{"compound": "BiGaSe3", "space_group": "#40", "method": "DD-r²SCANH with spin-orbit coupling", "excess of the least direct gap over the band gap by DD-r2SCANH [eV]": 0.09}